crystal & system & method & remark & result \\
\hline
amorphous HfO2 film surface with an areal OH density of 6.7/nm² & reaction O-[C3H9Si]* + ZnEt2 → O-ZnEt* + [C3H9Si]Et (ZnEt2 = diethylzinc) at a full inhibitor layer of (dimethylamino)trimethylsilane (bound by SiMe3(NMe2) + H* → SiC3H9* + C2H7N; 2.5 per nm²), lateral cell area 1.19 nm², under 10 Pa of gas & transition-state theory on HSE06-D3(BJ)//r2SCAN+rVV10 & not checked against measurements; one patch of a glass that a learned potential made; with estimated vibrations & log10(net TOF / s⁻¹) at 150 °C, without competing reactions -20.9; log10(net TOF / s⁻¹) at 250 °C, without competing reactions -17.3; log10(net TOF / s⁻¹) at 350 °C, without competing reactions -14.8 \\
bare Ru(0001) & bis(cyclopentadienyl)dimethylhafnium adsorbed on a full inhibitor layer of aniline (bound by aniline → C6H6N* + ½ H2; 1.9 per nm²), 1.57 nm² cell, gas at 10 Pa & transition-state theory on optB88-vdW//r2SCAN+rVV10 & not checked against measurements; with estimated vibrations & log₁₀ of the equilibrium fractional surface coverage of the undissociated molecule at 250 °C, reactions excluded -5.8 \\
amorphous SiO2 film surface with an areal OH density of 4.1/nm² & reaction Ru(tmm)(CO)3 → Ru(tmm)(CO)2* + CO (Ru(tmm)(CO)3 = tricarbonyl(trimethylenemethane)ruthenium) at a full inhibitor layer of (dimethylamino)dimethyl(octyl)silane (bound by SiMe2(nOct)(NMe2) + H* → SiC10H23* + C2H7N; 2.8 per nm²), less one molecule per cell,, lateral cell area 1.45 nm², under 10 Pa of gas & transition-state theory on optB88-vdW//r2SCAN+rVV10 & not checked against measurements; an unconfirmed saddle; one patch of a glass that a learned potential made; the reference layer relaxed to a lower form; the separated products may be too high; the slab has a lower form; with estimated vibrations & log10(net TOF / s⁻¹) at 150 °C, without competing reactions -12.7; log10(net TOF / s⁻¹) at 250 °C, without competing reactions -10.6; log10(net TOF / s⁻¹) at 350 °C, without competing reactions -9.1 \\
clean W(110) & reaction MoO2Br2 → MoO2Br* + Br* at a full inhibitor layer of butanethiol (bound by BuSH → C4H9S* + ½ H2; 6.1 per nm²), in-plane cell area 1.48 nm² & r2SCAN+rVV10 & not checked against measurements; the inhibitors move aside, over an unknown barrier & final-state energy with products adsorbed, relative to reactants at infinite separation -1.04 eV \\
clean Cu(100) & reaction [C4H9S]* + Hf(NMe2)4 → NMe2* + [C4H9S]Hf(NMe2)3* (Hf(NMe2)4 = tetrakis(dimethylamido)hafnium) at a full inhibitor layer of butanethiol (bound by BuSH → C4H9S* + ½ H2; 5.9 per nm²), lateral cell area 1.01 nm², under 10 Pa of gas & transition-state theory on r2SCAN+rVV10 & not checked against measurements; a higher saddle may lie on the way; a product has no bond to the surface, and might desorb; a surface atom is drawn up, over an unknown barrier; an inhibitor lifts off the surface, over an unknown barrier; from a constrained structure, not a true saddle; includes a rearrangement of the surface; the top may be a constrained point on the way into the layer; with estimated vibrations & log10 of the backward rate constant (s⁻¹) at 250 °C 8.1 \\
non-crystalline Si3N4 with 4.3 surface NH2 and 4.3 surface NH per square nanometer & reaction [C8H17O3P]H* + HfCp(NMe2)3 → [C8H17O3P]Hf(C5H5)(NMe2)2* + HNMe2 (HfCp(NMe2)3 = (cyclopentadienyl)tris(dimethylamido)hafnium) at a full inhibitor layer of octylphosphonic acid (bound by OctPO3H2 + NH2* → PC8H18O3* + NH3; 4.3 per nm²), less one molecule per cell,, in-plane cell area 1.16 nm² & r2SCAN+rVV10 & not checked against measurements; its edge-sharing tetrahedra may be unusually reactive; one patch of a glass that a learned potential made; the reference layer relaxed to a lower form; the slab has a lower form & ETS relative to the separated reactants 0.81 eV; transition-state energy relative to the adsorbed state 1.54 eV; final-state energy with products adsorbed, relative to reactants at infinite separation -0.80 eV; overall reaction energy, separated reactants to separated products 0.07 eV \\
amorphous MoO3 with 4.1 OH per nm² (a model of molybdenum's native oxide) & tricarbonyl(trimethylenemethane)ruthenium adsorbed on a full inhibitor layer of bis(dimethylamino)dimethylsilane (bound by SiMe2(NMe2)2 + H* → SiC4H12N* + C2H7N; 2.0 per nm²), less one molecule per cell,, 1.46 nm² cell & rev-vdW-DF2//r2SCAN+rVV10 & not checked against measurements; one patch of a glass that a learned potential made; the reference layer relaxed to a lower form & molecular E_ads, negative for exothermic adsorption -0.77 eV \\
bare TiN(100) & reaction MoCl5 → MoCl4* + Cl* at a full inhibitor layer of benzoic acid (bound by PhCOOH → C7H5O2* + ½ H2; 5.6 per nm²), less one molecule per cell,, 1.78 nm² cell, gas at 10 Pa & transition-state theory on r2SCAN+rVV10 & not checked against measurements; each molecule is taken to wait as the bound ion; from a constrained structure, not a true saddle; the adsorbed precursor is ionized, so this holds only at about one per cell; the top may be a constrained point on the way into the layer; with estimated vibrations & Arrhenius parameter Ea for the rate constant from the adsorbed state at 400 °C 3.11 eV; log10 of the pre-exponential factor for the reaction from the adsorbed state in s⁻¹ at 400 °C 11.2; log10 of the first-order rate constant for reaction of the adsorbed species, in s⁻¹, at 400 °C -12.1 \\
bare Mo(110) & reaction MoO2Cl2 → MoO2Cl* + Cl* at a full inhibitor layer of phenylphosphonic acid (bound by PhPO3H2 → PC6H6O3* + ½ H2; 2.0 per nm²), 1.54 nm² cell & rev-vdW-DF2//r2SCAN+rVV10 & not checked against measurements; an unconfirmed saddle; other bonds change too & ETS relative to the separated reactants -1.23 eV; transition-state energy relative to the adsorbed state 0.83 eV \\
disordered RuO2 layer on Ru(0001), with 3.8 OH per nm² (a model of ruthenium's native oxide) & reaction C4H9S* → C4H8 + S* + H* at a full inhibitor layer of butanethiol (bound by BuSH + OH* → C4H9S* + H2O; 3.8 per nm²), in-plane cell area 1.57 nm² & transition-state theory on r2SCAN+rVV10 & this method missed its lab check on layers' densities and losses; its electronic state is in doubt; one patch of a glass that a learned potential made; the loss may only thin the layer & log10(net TOF / s⁻¹) at 150 °C, without competing reactions -4.0; log10(net TOF / s⁻¹) at 250 °C, without competing reactions -0.7; log10(net TOF / s⁻¹) at 350 °C, without competing reactions 1.5; log10(net TOF / s⁻¹) at 450 °C, without competing reactions 3.2 \\
Si0.5Ge0.5(100)-(2×1), with one H on each dimer atom versus methylated amorphous SiO2 (a model of SiOCH), with 2.8 Si-CH3 and 1.4 OH per nm² & initial uptake of bis(ethylcyclopentadienyl)ruthenium with no inhibitor, precursor pressure of 10 Pa & transition-state theory on rev-vdW-DF2//r2SCAN+rVV10 (no better than guessing on published processes) & this method missed its lab check on sticking probabilities; first steps on ideal surfaces, not a film's selectivity; one patch of a glass that a learned potential made; the slab may have a lower form; this approach missed its lab check on selectivity; uptake on SiOCH may be too high & base-10 logarithm of the uptake rate on H-passivated SiGe divided by that on SiOCH at 250 °C 1.4; base-10 logarithm of the uptake rate on H-passivated SiGe divided by that on SiOCH at 350 °C 0.6 \\